DFT results

HgI2 in Cmce
functional: r2SCAN+D4
calculated bandgap: 2.12 eV
measured: HgI2 (α, tetragonal): band gap = 2.13 eV (direct)

Th2N2Se in P-3m1, no. 164
functional: GW (G₀W₀@r2SCAN)
calculated bandgap: 2.54 eV

CsBeF3 in Pm-3m
functional: r2SCAN0
calculated bandgap: 8.89 eV

Pt3Ba3F16 in P-1, no. 2
functional: GW (G₀W₀@HSE06)
calculated bandgap: 5.71 eV

HgRa2As2 in Ibam, no. 72
functional: HSE
calculated bandgap: 0.97 eV

YF in P-3m1
functional: GGA-PBE
calculated bandgap: 0.00 eV

TiRb2TeS2 in Cmcm, no. 63
functional: HSEsol
calculated bandgap: 1.61 eV

PtLiRb in P6_3/mmc, no. 194
functional: HSE
calculated bandgap: 0.82 eV